Calculated properties

formula, symmetry, method, result
AuAgCa3, Pm, r²SCAN, formation energy from the elements -0.42 eV/atom
calcium pyroarsenate (Ca2As2O7), P-1, r2SCAN+SOC, r²SCAN bandgap including SOC 4.31 eV
Pa2CaSe6, C2/m, r2SCAN+rVV10 shifted to the HSE06 gap, refractive index in the long-wavelength limit 2.53; high-frequency dielectric constant ε∞ 6.41; index of refraction n for 589 nm light 2.91; long-wavelength birefringence 0.204; Δn(589 nm) 0.341; direct optical absorption onset E_onset at 1 μm⁻¹ 2.40 eV
Bi4RhNiLa2, P-4m2, r2SCAN+rVV10, "CIELAB lightness 75; CIELAB red-green coordinate a* 0.00; b* coordinate in CIELAB colour space 8; CIE 1976 a,b chroma 8"
Fe2Co, Cmmm, r²SCAN, "CIELAB lightness 78; CIELAB red-green coordinate a* 0.00; b* coordinate in CIELAB colour space 1; CIE 1976 a,b chroma 1"
LuOAt, P4/nmm, r2SCAN+rVV10, calculated band-gap energy 2.89 eV
In3Rh2Ba2, C2/m, r²SCAN, interband part of Im ε(ω) at a photon energy of 0.5 eV 57; interband part of Im ε(ω) at a photon energy of 0.75 eV 46; interband part of Im ε(ω) at a photon energy of 1 eV 35; interband part of Im ε(ω) at a photon energy of 1.25 eV 21; interband part of Im ε(ω) at a photon energy of 1.5 eV 16; interband part of Im ε(ω) at a photon energy of 2 eV 14
IrV2Si, Immm, r²SCAN, mean imaginary part of the interband dielectric function from 800 to 2500 nm 32